DFT results

Within DFT (r2SCAN), orthorhombic TiCoPtAl (Pmmm, #47) (remark: doubtful: the average over energy may be far from the value at the Fermi level itself, and can even change the other way) is found to have an electronic density of states near the Fermi level (within about 0.4 eV) of 0.878 states/eV per atom. Within DFT (r2SCAN), MoNiCuIr (Pmmm) is found to have an electronic density of states near the Fermi level (within about 0.4 eV) of 0.982 states/eV per atom. cubic Nb3Hg (Pm-3n, #223) was studied in DFT (PBE), where its electronic density of states near the Fermi level (within about 0.4 eV) equals 1.276 states/eV per atom. monoclinic PdPtGeSi (Pm, #6) (superlattice with a 1 + 1 repeat) was studied in DFT (PBE), where its electronic density of states near the Fermi level (within about 0.4 eV) equals 0.273 states/eV per atom. trigonal TaNbCN (P3m1, #156) was studied in DFT (PBE), where its electronic density of states near the Fermi level (within about 0.4 eV) equals 0.504 states/eV per atom. Within DFT (LDA), tetragonal Mn6Hg2CN (P4/mmm, #123) is found to have an electronic density of states near the Fermi level (within about 0.4 eV) of 1.045 states/eV per atom, a spin polarisation near the Fermi level of -18.97 % and a largest atomic spin magnetic moment of 2.501 μ_B. orthorhombic PdAuCu2Sn4 (Pmm2, #25) (superlattice with a 2 + 2 repeat) was studied in DFT (PBEsol), where its electronic density of states near the Fermi level (within about 0.4 eV) equals 0.361 states/eV per atom. Within optB88-vdW, tetragonal In2NAs (P-4m2, #115) is found to have an electronic density of states near the Fermi level (within about 0.4 eV) of 0.230 states/eV per atom. Within vdW-DF-cx, tetragonal ThPS (P4/nmm, #129) (remark: doubtful: the cells may differ in a second way, such as a distortion that only some of them made, so their differences needn't come from the stated change) is found to have an electronic density of states near the Fermi level (within about 0.4 eV) of 0.332 states/eV per atom. trigonal InAlPBi (P3m1, #156) was studied in DFT (PBE), where its electronic density of states near the Fermi level (within about 0.4 eV) equals 0.259 states/eV per atom. Within LDA (VWN), trigonal Mg6O4SeS (P-3m1, #164) (superlattice with a 1 + 1 repeat) is found to have an electronic density of states near the Fermi level (within about 0.4 eV) of 0.046 states/eV per atom. orthorhombic Co2Pt3Ni3 (Pmmm, #47) was studied in revPBE, where its electronic density of states near the Fermi level (within about 0.4 eV) equals 1.304 states/eV per atom, its spin polarisation near the Fermi level equals -60.68 % and its largest atomic spin magnetic moment equals 1.879 μ_B.